Calculated properties

formula	space group	case	method	result
Ga4Rb4Sb12SnZn6	I-43m, no. 217	-	DFT-r2SCAN	volume per atom 28.5 Å³ per atom
B4CrFeNi2	Pmm2, no. 25	(001) slab	DFT-r2SCAN	surface formation energy 2.25 J/m²
Cr7Cs6Te10	Amm2, no. 38	temperature: 300	Boltzmann equation in r2SCAN	mean relative phonon linewidth at room temperature (r2SCAN) 3.0 %; wave-like tunneling fraction of the lattice thermal conductivity at room temperature calculated with r2SCAN 22 %
Co2AlRh3Se2S6	R-3m	double counting: following, bands: r2scan, kelvin: 600, wavelength: 633	r2SCAN+DMFT at 600 K with no U on the anions	reflectance at a wavelength of 633 nm from dynamical mean-field theory 38 %; DMFT absorption coefficient at 633 nm 26.6 per μm; photon energy at α = 5 × 10⁴ cm⁻¹ for an insulator in DMFT 1.1 eV; DMFT solar absorptance of an insulating film 200 nm thick 84 %
AlO6RhSr2	P63mc, no. 186	-	DFT-r2SCAN	T_vis (daylight, 200 nm thick film) 14 %; LSPR quality factor −ε′/ε″ (λ = 555 nm) 0.00; reflectivity at 555 nm 7 %; absolute reflectance anisotropy between polarizations at 555 nm 2 points
PaTa2B3O12	P-1	-	Boltzmann equation in r2SCAN	κ_ph anisotropy ratio (max/min, 300 K, r2SCAN-BTE) 1.22; lattice thermal conductivity along the least conductive direction at room temperature (BTE, r2SCAN) 12.18 W/m·K; average phonon linewidth-to-frequency ratio at room temperature from the Boltzmann transport equation with r2SCAN 0.92 %; average lattice thermal conductivity at room temperature (r2SCAN) 13.6 W/m·K
In2Ni3Se2	R-3m, no. 166	spin-orbit: if heavy	phonons alone in r2SCAN, at 300 K	phonon-limited electrical resistivity at room temperature 36.76 μΩ-cm; r2SCAN electron mean free path at room temperature, including any spin-orbit correction 5.7 nm
CsCu3S3	Pm-3n, no. 223	(221) slab	DFT-r2SCAN	surface formation energy 0.41 J/m²
Ag4ZnAl3	P-6m2	-	DFT-r2SCAN	bulk modulus B_0 103 GPa
BaLi2S2	I4/mmm, no. 139	temperature: 300	r2SCAN+rVV10	highest principal lattice thermal conductivity (LTC) at room temperature from an r2SCAN phonon BTE calculation 5.10 W/m·K; direction-averaged phonon thermal conductivity of the isotopically pure crystal at room temperature from the Boltzmann transport equation with r2SCAN 4.93 W/m·K; Γ_4ph/Γ_total of heat-carrying phonons (r2SCAN+vdW, 300 K) 15 %; phonon mean free path at which the normalized cumulative κ_L reaches 0.5 (BTE with r2SCAN, T = 300 K) 32.2 nm; r2SCAN-BTE κ_l ∥ a at room temperature 5.10 W/m·K; lattice contribution to the thermal conductivity along b at room temperature (Boltzmann transport, r2SCAN meta-GGA) 5.10 W/m·K
BeI12Zr6	R-3, no. 148	-	DFT-r2SCAN	density 5.29 g/cm³; decomposition energy (negative if stable) -50 meV per atom; cohesive energy of the solid 3.85 eV atom⁻¹
As8MgSn	C2221, no. 20	-	DFT-HSE06	calculated band gap 0.00 eV
Cr5Ge3	I4/mcm, no. 140	-	DFT-r2SCAN	magnetic moment per atom 0.00 Bohr magnetons per atom
Pd3Pt5Se8	P-4, no. 81	temperature: 300, grain: 50, mass of: Pt, mass: 106.4	Boltzmann equation in r2SCAN, with Pt's mass set to 106.4	direction-averaged κ_L (50 nm grains, 300 K, r²SCAN phonon BTE, one element's mass changed) 4.28 W/m·K
MgMnO6Te	P-31c, no. 163	-	DFT-HSE06	calculated smallest direct gap 4.28 eV; calculated band gap with SOC 4.25 eV; density 5.21 g/cm³; decomposition energy (negative if stable) -23 meV per atom
half-Heusler TiNiPb	F-43m	(110) surface, no spin	DFT-r2SCAN	surface formation energy 1.71 J/m²